First-principles data

Compound & Symmetry & Case & Method & Closest fluorine–phosphorus distance, charge state +1 [angstrom] & Closest fluorine–aluminum distance, charge state -1 [angstrom] \\
\hline
Ga3AlP4 & P-43m & interstitial F, an ordered alloy & DFT-HSE06 & 1.74 & 1.85 \\